* gaseous NiClBr, name: bromochloronickel: binary-encounter-Bethe (BEB) theory on Hartree-Fock orbitals with an ωB97M-V threshold (remark: not checked against measurements; Hartree-Fock's electronic state may differ from DFT's) total electron-impact ionization cross section Q_ion(100 eV) 9.41 Å², total electron-impact ionization cross section Q_ion(200 eV) 7.49 Å², total electron-impact ionization cross section Q_ion(500 eV) 4.52 Å², total electron-impact ionization cross section Q_ion(1000 eV) 2.80 Å²
* bare W(100), one impact of a neutral 15 eV He atom, incident along the normal, on a line that passes 0.46 Å from W at the top and 1.80 Å from W 1.5 Å below the top, slab at 0 K, depths below the host's highest atom, negative above it: r2SCAN molecular dynamics (remark: one trajectory, not a mean) potential energy gain after 74.6 fs 0.61 eV
* the gas-phase ion-pair formation e⁻ + MoH(CO) → MoH⁻ + CO⁺ + e⁻: r2SCAN-D4//ωB97X-D3(BJ) (remark: not checked against measurements; a ground state's spin is unsure) thermodynamic threshold (T = 0 K) 14.51 eV
* gas-phase dissociation TaCl5(NMe3) → TaCl5 + NMe3: ωB97M-V//ωB97X-D3(BJ) (remark: not checked against measurements) D_0 1.12 eV
* the gas-phase dissociation CdI → Cd + I: B2GP-PLYP-D3(BJ)//ωB97X-D3(BJ) (remark: not checked against measurements) D_0 0.98 eV
* alpha-Ge, P interstitial (P_i), in the growth that favours it most, with chemical potentials relative to the elements of -0.05 eV for P: r2SCAN with HSE06 band edges (remark: an unsure finite-size correction; a lower state may be missing; not checked against measurements) E_form at the VBM (q = +1) 3.20 eV, E_form at the VBM (q = 0) 3.57 eV, E_form at the VBM (q = -1) 4.13 eV, E_form at the VBM (q = -3) 6.26 eV, defect formation energy at mid-gap 3.57 eV
* InGaZnO4 with an amorphous structure, In atom (bonded to 5 O at 2.04 to 2.19 Å), defect-free, quenched sample 1: r2SCAN (remark: such values missed their lab check, which had only other elements; a learned potential made the glass) ¹¹⁵In quadrupolar coupling constant C_Q 323 MHz, asymmetry parameter of the nuclear quadrupole interaction 0.68
* gas-phase dissociative ionization e⁻ + ZnHEt → ZnH⁺ + C2H5 + 2 e⁻: ωB97M-V//ωB97X-D3(BJ) (remark: not checked against measurements) thermodynamic threshold (T = 0 K) 10.68 eV
* gas-phase electron-impact dissociative ionization e + PF4 → PF3⁺ + F + 2e: CCSD(T)//ωB97X-D3(BJ) (remark: not checked against measurements) thermodynamic threshold (T = 0 K) 13.66 eV
* gaseous Sb(OEt)⁺, doublet, cation of: ethoxoantimony: ωB97X-D3(BJ) Sb–O separation 1.858 Å
* gas-phase reaction HfCp2(NMe2)2 → HfCp2H(NMe2) + MeN=CH2: transition-state theory on r2SCAN-D4//PBE0-D3(BJ) (remark: not checked against measurements) log10 of the first-order rate coefficient at the high-pressure limit, in s⁻¹, at 200 °C -10.7, log10 of the first-order rate coefficient at the high-pressure limit, in s⁻¹, at 300 °C -6.6, log10 of the first-order rate coefficient at the high-pressure limit, in s⁻¹, at 400 °C -3.7
* aqueous half-reaction [RuF3(H2O)3] + e⁻ ⇌ [RuF3(H2O)3]⁻: PBE0-D3(BJ)/SMD//B3LYP-D4 with no outer waters and a literature proton hydration energy (remark: the same calculation in ωB97M-V/SMD missed its lab check; the method's mean absolute error on like measurements is 0.38 V) E⁰ vs. standard hydrogen electrode -0.99 V